Q: What does r2SCAN meta-GGA give for W7Ni6 (R-3m)?
A: The magnetic moment is 0.00 μB/atom.

Q: What does HSE06 hybrid DFT give for Ba<sub>3</sub>NiO<sub>4</sub> (R-3c) (remark: the magnetic order is undecided)?
A: The magnetic moment is 0.00 μB/atom.

Q: What does r2SCAN+rVV10 give for LiZnInF6 (P321)?
A: The magnetic moment is 0.00 μB/atom.

Task: estimate the r2SCAN meta-GGA result for Ba6VO8 (Fm-3m) (remark: the magnetic order is undecided).
Answer: magnetic moment 0.00 μB/atom

Task: estimate the r2SCAN+rVV10 result for Sc<sub>5</sub>Zn<sub>2</sub>Sb (I4/mcm).
Answer: magnetic moment 0.00 μB/atom

Task: estimate the r2SCAN meta-GGA result for Pb<sub>2</sub>Mg(BO<sub>3</sub>)<sub>2</sub> (C2/c).
Answer: magnetic moment 0.00 μB/atom

Q: What does r2SCAN meta-GGA give for LaCo<sub>8</sub>Si<sub>5</sub> (I4/mcm)?
A: The magnetic moment is 0.65 μB/atom.

Task: estimate the r2SCAN+rVV10 result for Mg<sub>2</sub>Cd<sub>2</sub>Te<sub>3</sub>Se (C2).
Answer: magnetic moment 0.00 μB/atom

Q: What does r2SCAN meta-GGA give for zinc-blende AlP (F-43m)?
A: The magnetic moment is 0.00 μB/atom.

Task: estimate the HSE06 hybrid DFT result for Ba<sub>3</sub>ZnO<sub>4</sub> (Pnma).
Answer: magnetic moment 0.00 μB/atom

Task: estimate the r2SCAN meta-GGA result for NaSrHfSbO<sub>6</sub> (F-43m).
Answer: magnetic moment 0.00 μB/atom

Task: estimate the HSEsol result for Cu<sub>8</sub>CdBe<sub>15</sub>Ga<sub>8</sub>Te<sub>32</sub> (P-4).
Answer: magnetic moment 0.00 μB/atom

Q: What does r2SCAN+rVV10 give for NaSnP (P6<sub>3</sub>mc)?
A: The magnetic moment is 0.00 μB/atom.

Q: What does r2SCANh give for BaNiTeO<sub>6</sub> (P312)?
A: The magnetic moment is 0.00 μB/atom.

Task: estimate the HSE06+D3 result for orthorhombic ZnSiN<sub>2</sub>.
Answer: magnetic moment 0.00 μB/atom

Q: What does r2SCANh give for YGa15As12P4 (R3m)?
A: The magnetic moment is 0.00 μB/atom.

Task: estimate the r2SCAN meta-GGA result for V<sub>3</sub>O<sub>7</sub> (I4/mmm) (remark: the magnetic order is undecided).
Answer: magnetic moment 0.10 μB/atom

Q: What does r2SCAN meta-GGA give for MgTi<sub>2</sub>Si<sub>2</sub> (P4/mbm)?
A: The magnetic moment is 0.00 μB/atom.

Q: What does r2SCAN meta-GGA give for SrNi<sub>2</sub>Cd (Pmma) (remark: the magnetic order is undecided)?
A: The magnetic moment is 0.07 μB/atom.

Task: estimate the OFR2 result for L12 MnNi3 (Pm-3m).
Answer: magnetic moment 1.26 μB/atom
As measured, it has a saturation moment per atom of 1.015 μB (ordered, annealed 3 weeks at 470 C, extrapolated to infinite field and 0 K, specific magnetization).

Q: What does r2SCAN meta-GGA give for Pt9Cu3B5 (P-62m)?
A: The magnetic moment is 0.00 μB/atom.

Q: What does r2SCAN meta-GGA give for TcCo2In8 (Cmmm)?
A: The magnetic moment is 0.00 μB/atom.

Q: What does r2SCANh give for Al<sub>2</sub>CS (I-42d)?
A: The magnetic moment is 0.00 μB/atom.

Task: estimate the HSE06 hybrid DFT result for Cd<sub>4</sub>SiS<sub>6</sub> (Cc).
Answer: magnetic moment 0.00 μB/atom